DFT results

Task: estimate the DD-PBE0 on HSE06 geometries result for a nearest-neighbor Al_Zr–Hf_Zr pair in monoclinic ZrO2 (P21/c) (charge 0, spin 1/2, about C1 symmetry, nucleus: Zr with 7 O at 2.05 to 2.32 Å, 2.32 Å from the atom with the most spin) (remark: a lower, rearranged state exists).
Answer: ⁹¹Zr quadrupole coupling constant C_Q -38.1 MHz and Voronoi atomic spin population ρ -0.011 electrons

Task: estimate the HSE06 result for Y on Zr's site in HfZrO4 (Pc) (polar orthorhombic phase, Hf and Zr in alternate (001) planes, charge 0, spin 1/2, about C1 symmetry, nucleus: Zr with 7 O at 1.98 to 2.27 Å, 3.12 Å from the atom with the most spin) (remark: a lower, rearranged state exists).
Answer: ⁹¹Zr quadrupole coupling constant C_Q 26.9 MHz, quadrupole asymmetry parameter 0.54, Voronoi atomic spin population ρ -0.006 electrons, s contribution to the site's PAW-sphere spin magnetisation -0.001 electrons and d-orbital spin population in the atom's PAW sphere -0.004 electrons